Calculated properties

Calculations on gallium-site boron complexed with the nitrogen self-interstitial (B_Ga–N_i) in wurtzite GaN (charge -1, Cs symmetry, local vibrational mode: the 6th highest of 10, in a phonon gap) with r²SCAN (remark: its lab check passed, but had no case like this) yield a change in harmonic wavenumber when the defect's boron-11 atom is replaced by boron-10 of 3.1 1/cm and an isotopic shift in harmonic frequency on replacing the defect's ¹⁴N with ¹⁵N of -3.9 1/cm.